DFT results

Formula & Symmetry & System & Functional & Specific surface energy [J/m2] \\
\hline
(0001) Fe₄Mn₃ surface & #166 & slab thickness = 11.2 Å & MEAM (force field) & 2.2 \\